First-principles data

Au2Ba (space group P6/mmm)
functional: DFT-PBEsol
electronic DOS in a window of about ±0.2 eV centered on the Fermi energy: 0.325 states/eV per atom
mean carrier speed at the Fermi energy: 6.802 10⁵ m/s
G_Hill: 18.05 GPa
E_Hill: 48.69 GPa
C11: 102.7 GPa
C12: 74.44 GPa

BiPu4As3 (space group Pm-3m)
functional: rVV10
electronic DOS in a window of about ±0.2 eV centered on the Fermi energy: 2.513 states/eV per atom
spin polarization near the Fermi level: 99.12 %
highest spin moment of any atom: 4.842 Bohr magnetons